PET-MAD-S 1.6 (machine-learned potential) run on KInSe in No. 63 (remark: without LO-TO splitting) finished: top zone-centre optical mode = 190 cm^-1
MACE-MPA-0 (machine-learned potential) run on In2Al4N3P3 in Cm (remark: without LO-TO splitting) finished: top zone-centre optical mode = 611 cm^-1
SevenNet-0 (machine-learned potential) run on Ba2CdF6 in No. 139 (remark: without LO-TO splitting) finished: top zone-centre optical mode = 402 cm^-1
DFT-PBEsol run on Fe2NiSi in No. 123 (remark: without LO-TO splitting) finished: top zone-centre optical mode = 363 cm^-1
EAM (force field) run on TiPdAl in No. 194 (remark: without LO-TO splitting) finished: top zone-centre optical mode = 289 cm^-1
PET-OMAD-S (machine-learned potential) run on ordered Cs0.5K2.5Sb in No. 156 (remark: without LO-TO splitting) finished: top zone-centre optical mode = 126 cm^-1
DFT-HSE06 run on V3In in P4/mmm (remark: without LO-TO splitting) finished: top zone-centre optical mode = 302 cm^-1
DFT-PBEsol run on V5MnNi4 in No. 123 (remark: without LO-TO splitting) finished: top zone-centre optical mode = 330 cm^-1
EAM (force field) run on Pt3CuAl3 in No. 160 (remark: doubtful: it relaxed to a cell whose proportions differ from the given one's by over 8%; without LO-TO splitting) finished: top zone-centre optical mode = 289 cm^-1
PET-OMat-S (machine-learned potential) run on Co3Sb in No. 221 (remark: without LO-TO splitting) finished: top zone-centre optical mode = 256 cm^-1
MACE-MPA-0 (machine-learned potential) run on Mn3Co3Ni in No. 107 (remark: not the ground state; without LO-TO splitting) finished: top zone-centre optical mode = 198 cm^-1
PET-OMAD-S (machine-learned potential) run on IrRh6Cd in No. 123 (remark: without LO-TO splitting) finished: top zone-centre optical mode = 239 cm^-1
DFT-r2SCAN run on Ag2PdO2 in No. 71 (remark: without LO-TO splitting) finished: top zone-centre optical mode = 474 cm^-1
DFT-HSE06 run on Nb2MoNi in No. 225 (remark: without LO-TO splitting) finished: top zone-centre optical mode = 231 cm^-1
PET-OMat-S (machine-learned potential) run on Sr2MgGeN in P21/m (remark: without LO-TO splitting) finished: top zone-centre optical mode = 495 cm^-1
DFT (LDA) run on PbFI, two-dimensional crystal, uniaxially strained in-plane by +2%, normal to a shortest lattice vector (remark: without LO-TO splitting) finished: top zone-centre optical mode = 345 cm^-1
DFT-PBEsol run on Cs2PbCl4 in No. 12 (remark: without LO-TO splitting) finished: top zone-centre optical mode = 198 cm^-1
DFT-PBEsol run on BaSrO2 in P-6m2, +1% uniaxial strain along [11-20] (remark: without LO-TO splitting) finished: top zone-centre optical mode = 447 cm^-1
DFT (LDA) run on ordered Mg0.5Hg0.5S in No. 156 (remark: without LO-TO splitting) finished: top zone-centre optical mode = 345 cm^-1
PET-OMat-S (machine-learned potential) run on MgFePd6 in I4mm (remark: without LO-TO splitting) finished: top zone-centre optical mode = 246 cm^-1
DFT-PBEsol run on Yb2NiPdSb2 in No. 115 (remark: without LO-TO splitting) finished: top zone-centre optical mode = 158 cm^-1
DFT-PBEsol run on MgPbZn2Se2S2 in No. 8 (remark: without LO-TO splitting) finished: top zone-centre optical mode = 328 cm^-1
r2SCAN+D4 run on CsRbBrI in P4/mmm (remark: without LO-TO splitting) finished: top zone-centre optical mode = 88 cm^-1
MACE-MPA-0 (machine-learned potential) run on InLiO2 in No. 194 (remark: without LO-TO splitting) finished: top zone-centre optical mode = 835 cm^-1